First-principles data

r2SCAN run on rhombohedral Pd3Se2 in No. 155, at 10 GPa finished: minimum optical phonon frequency ω_min at the Γ point (imaginary modes negative) = 130.2 cm⁻¹
PBEsol run on monoclinic ordered Cs0.5Rb0.5AlS2 in No. 5, -1% uniaxial strain along [010] finished: minimum optical phonon frequency ω_min at the Γ point (imaginary modes negative) = 32.91 cm⁻¹, mean high-frequency relative permittivity = 3.599, static refractive index n(0) averaged over directions = 1.897
N12 run on tetragonal K2InH5 in No. 123 finished: minimum optical phonon frequency ω_min at the Γ point (imaginary modes negative) = 67.67 cm⁻¹, mean high-frequency relative permittivity = 3.263, static refractive index n(0) averaged over directions = 1.806
PBEsol run on tetragonal NaCaBN2 in No. 119 finished: minimum optical phonon frequency ω_min at the Γ point (imaginary modes negative) = 132.5 cm⁻¹, mean high-frequency relative permittivity = 3.083, static refractive index n(0) averaged over directions = 1.756, Δn (n_e − n_o) = 0.174
PBEsol run on Ruddlesden–Popper caesium tetrachlorocadmate in No. 139 finished: minimum optical phonon frequency ω_min at the Γ point (imaginary modes negative) = 41.37 cm⁻¹
HSE06 run on CdZn3Se2Te2 in R3m, +2.25% uniaxial strain along [11-20] finished: minimum optical phonon frequency ω_min at the Γ point (imaginary modes negative) = 30.36 cm⁻¹
PET-OMAD-S (machine-learned potential) run on hexagonal SrAg2Al3 in No. 191 finished: minimum optical phonon frequency ω_min at the Γ point (imaginary modes negative) = 94.48 cm⁻¹
PBEsol run on tetragonal TiTaCu in No. 129, at 9 GPa finished: minimum optical phonon frequency ω_min at the Γ point (imaginary modes negative) = 104.9 cm⁻¹
PBEsol run on tetragonal tantalum(II) oxide in No. 129, on the lattice of VO finished: minimum optical phonon frequency ω_min at the Γ point (imaginary modes negative) = 162.6 cm⁻¹
r2SCAN run on orthorhombic AgCNS in Pnnm, -1% biaxial strain in the (001) plane finished: minimum optical phonon frequency ω_min at the Γ point (imaginary modes negative) = 12.39 cm⁻¹, mean high-frequency relative permittivity = 3.691, static refractive index n(0) averaged over directions = 1.921
PET-OMat-S (machine-learned potential) run on cubic TiVMoIr in No. 216 finished: minimum optical phonon frequency ω_min at the Γ point (imaginary modes negative) = 182.1 cm⁻¹
PBEsol run on trigonal SrBeSbH in No. 156, -3% uniaxial strain along [0001] finished: minimum optical phonon frequency ω_min at the Γ point (imaginary modes negative) = 132.4 cm⁻¹